Calculations on an indium substitutional neighboring interstitial iron in Si (silicon) (charge +1, spin 2, about Cs symmetry, nucleus: Si with 4 Si at 2.34 to 2.40 Å and 1 Fe at 2.84 Å, 2.84 Å from the atom with the most spin, mean of 2 alike) with r²SCAN on HSE06 geometries (remark: the isotropic part lacks core polarization) yield an isotropic hyperfine constant a(²⁹Si) of -4.30 MHz and a ²⁹Si anisotropic HFCC A_aniso (A∥ = A_iso + 2A_aniso) of -0.42 MHz.

With hybrid DFT (HSE06), we obtain for a fluorine substitutional on carbon neighboring a phosphorus substitutional on silicon in 4H-silicon carbide (4H polytype, charge +1, spin 1/2, on the hexagonal site of Si and the quasi-cubic site of C, about C1 symmetry, nucleus: Si with 4 C at 1.88 to 1.90 Å, 2.96 Å from the atom with the most spin) (remark: the isotropic part lacks core polarization) an isotropic hyperfine constant a(²⁹Si) of -24.8 MHz and a ²⁹Si anisotropic HFCC A_aniso (A∥ = A_iso + 2A_aniso) of -2.00 MHz.